* D022 VAl3 (I4/mmm), Ti substituting for Al (site 2 of 2), 1 in 27: MACE-MPA-0 (machine-learned potential) substitution energy E_sub 0.3 eV
* Fe3Si (triiron silicide) (P4/mmm), V_Si^{0} center, 32-atom supercell: PBEsol+DMFT maximum long-time d-shell magnetic moment in the paramagnetic phase 2.147 μB, largest instantaneous d-shell magnetic moment 2.479 μB